| crystal | case | method | remark | result |
|---|---|---|---|---|
| non-crystalline In–Ga–Zn oxide with [In]:[Ga]:[Zn] = 2:1:2 | pristine | LAK ΔSCF on r2SCAN geometries | such values missed their lab check; a learned potential made the glass | change in the mean binding-energy difference O 1s less Ga 2p (relative to crystalline β-Ga2O3, mean over 4 quenched samples) -0.33 eV; change in the mean binding-energy difference O 1s less Ga 2p (relative to crystalline β-Ga2O3, lowest of 4 quenched samples) -0.42 eV; change in the mean binding-energy difference O 1s less Ga 2p (relative to crystalline β-Ga2O3, highest of 4 quenched samples) -0.26 eV; scatter (1σ) of the change in the mean binding-energy difference O 1s less Ga 2p (over 4 quenched samples) 0.08 eV; change in the mean binding-energy difference O 1s less In 3d (relative to crystalline In2O3, mean over 4 quenched samples) 0.05 eV; change in the mean binding-energy difference O 1s less In 3d (relative to crystalline In2O3, lowest of 4 quenched samples) -0.01 eV |
| amorphous In-Ga-Zn oxide (In:Ga:Zn = 1:3:6) | defect-free | LAK ΔSCF on r2SCAN geometries | such values missed their lab check; a learned potential made the glass | change in the mean binding-energy difference O 1s less Ga 2p (relative to crystalline β-Ga2O3, mean over 4 quenched samples) -0.18 eV; change in the mean binding-energy difference O 1s less Ga 2p (relative to crystalline β-Ga2O3, lowest of 4 quenched samples) -0.22 eV; change in the mean binding-energy difference O 1s less Ga 2p (relative to crystalline β-Ga2O3, highest of 4 quenched samples) -0.13 eV; scatter (1σ) of the change in the mean binding-energy difference O 1s less Ga 2p (over 4 quenched samples) 0.04 eV; change in the mean binding-energy difference O 1s less In 3d (relative to crystalline In2O3, mean over 4 quenched samples) 0.21 eV; change in the mean binding-energy difference O 1s less In 3d (relative to crystalline In2O3, lowest of 4 quenched samples) 0.05 eV |
| non-crystalline Ga2O3 | melt-quench model no. 3, without defects | LAK ΔSCF on r2SCAN geometries | such values missed their lab check; a learned potential made the glass | change in the mean binding-energy difference O 1s less Ga 2p (relative to crystalline β-Ga2O3) -0.06 eV |
| non-crystalline In–Ga–Zn oxide with [In]:[Ga]:[Zn] = 5:1:3 | pristine | LAK ΔSCF on r2SCAN geometries | such values missed their lab check; a learned potential made the glass | change in the mean binding-energy difference O 1s less Ga 2p (relative to crystalline β-Ga2O3, mean over 4 quenched samples) -0.41 eV; change in the mean binding-energy difference O 1s less Ga 2p (relative to crystalline β-Ga2O3, lowest of 4 quenched samples) -0.57 eV; change in the mean binding-energy difference O 1s less Ga 2p (relative to crystalline β-Ga2O3, highest of 4 quenched samples) -0.25 eV; scatter (1σ) of the change in the mean binding-energy difference O 1s less Ga 2p (over 4 quenched samples) 0.13 eV; change in the mean binding-energy difference O 1s less In 3d (relative to crystalline In2O3, mean over 4 quenched samples) 0.01 eV; change in the mean binding-energy difference O 1s less In 3d (relative to crystalline In2O3, lowest of 4 quenched samples) -0.05 eV |